Within DFT (LDA), In₃Sn₂Mg₁₉ in P1 (small pair separation) (remark: doubtful: it includes the strain energy of another functional's geometry) is found to have an interaction energy of the pair (negative for attraction) of 0.139 eV.